{"formula": "ordered Ba₀.₅Ca₀.₅Al₂", "sg": "P3̄m1, no. 164", "xc": "DFT-r2SCAN", "states at the Fermi level [per eV per atom]": 0.49}
{"formula": "Na₄CaCl₆", "sg": "Cmcm, no. 63", "xc": "r2SCAN shifted to the HSE06 gap", "onset of direct absorption at 1 per μm [eV]": 6.43, "computed onset above band gap [eV]": 0.01, "onset of direct absorption at 10 per μm [eV]": 7.20, "direct absorption at 589 nm [per μm]": 0.00, "efficiency of an ideal solar cell 0.5 μm thick by direct absorption [%]": 0.0}
{"formula": "KNpGeBr6", "sg": "P-31c", "xc": "r2SCAN+U", "nearest neighbours (Ge–Br) [Å]": 2.82, "nearest neighbours (Np–Br) [Å]": 2.91, "nearest neighbours (K–Br) [Å]": 3.31}
{"formula": "K₂AgNiBr₆", "sg": "I4/m, no. 87", "xc": "r2SCAN+U+rVV10", "volume [Å³/atom]": 27.8}
{"formula": "Sc₂CuIn₈", "sg": "P4/mmm, no. 123", "xc": "DFT-r2SCAN", "energy of formation [eV/atom]": -0.28}
{"formula": "RbKHfO₃", "sg": "C2/c, no. 15", "xc": "r2SCAN shifted to the HSE06 gap", "onset of direct absorption at 1 per μm [eV]": 5.21, "computed onset above band gap [eV]": 0.34, "onset of direct absorption at 10 per μm [eV]": 6.67, "direct absorption at 589 nm [per μm]": 0.00, "efficiency of an ideal solar cell 0.5 μm thick by direct absorption [%]": 0.0}
{"formula": "Zr₂VSi₂", "sg": "P4/mbm, no. 127", "xc": "DFT-r2SCAN", "resistivity times mean free path along worst axis [×10⁻¹⁶ Ω m²]": 34.2}
{"formula": "NaTlWCl₆", "sg": "P3̄1c, no. 163", "xc": "r2SCAN+U+rVV10", "net moment [μB/atom]": 0.00}
{"formula": "Ti5Sn3S", "sg": "P63/mcm", "xc": "DFT-r2SCAN", "unscreened plasma energy of free electrons [eV]": 2.34, "least unscreened plasma energy over polarisations [eV]": 1.99, "lowest plasmon [eV]": 17.37, "sunlight absorbed by an opaque piece [%]": 48, "daylight through a 10 nm film [%]": 28, "width of hyperbolic range [eV]": 0.00}
{"formula": "wurtzite-stannite Ag₂HgSnS₄", "xc": "r2SCAN+rVV10", "field gradient Vzz (Ag) [×10²¹ V/m²]": 3.43, "field gradient's asymmetry (Ag)": 0.93, "field gradient Vzz (Sn) [×10²¹ V/m²]": 1.36, "field gradient's asymmetry (Sn)": 0.51}
{"formula": "Y₂Pd₉Zn", "sg": "P4/mmm, no. 123", "xc": "DFT-r2SCAN", "colour CIELAB (L*)": 77, "colour CIELAB (a*)": -4, "colour CIELAB (b*)": -7, "colour CIELAB (C*)": 8}
{"formula": "ZrZnSi", "sg": "P6̄m2, no. 187", "xc": "DFT-r2SCAN", "mean interband ε2 from 800 to 2500 nm": 35}
{"formula": "Ca₃Pt₂Zn₂As₄", "sg": "P3̄m1, no. 164", "xc": "DFT-r2SCAN", "absorption of a small sphere in water (400 to 700 nm) [μm²/μm³]": 13, "absorption of a small sphere in water (700 to 1350 nm) [μm²/μm³]": 7.2}
{"formula": "Sr₂GeTe₄", "sg": "Ama2, no. 40", "xc": "r2SCAN+rVV10", "band centre from the valence band top (filled shells, Te 5p) [eV]": -1.66}
{"formula": "AgCuOS", "sg": "P2₁/m, no. 11", "xc": "DFT-r2SCAN", "nearest neighbours (Cu–O) [Å]": 1.90, "nearest neighbours (Cu–S) [Å]": 2.36, "nearest neighbours (Ag–S) [Å]": 2.60}
{"formula": "CsMnP₄O₁₂", "sg": "P2₁, no. 4", "xc": "r2SCAN+U shifted to the HSE06 gap", "refractive index at 589 nm (along b)": 1.60, "refractive index at 589 nm (at 37° from a)": 1.63, "refractive index at 589 nm (at 49° from c)": 1.67}